DFT results

## wurtzite OZn, F_O–N_O, charge +1, spin 1/2, about Cs symmetry, nucleus: Zn with 1 N at 1.94 Å and 3 O at 1.98 to 1.99 Å, 1.94 Å from the atom with the most spin
HSE06 results
remark: the isotropic part lacks core polarization
a_iso(⁶⁷Zn): -24.3 MHz
b(⁶⁷Zn) (hyperfine convention A∥ = a + 2b): -2.34 MHz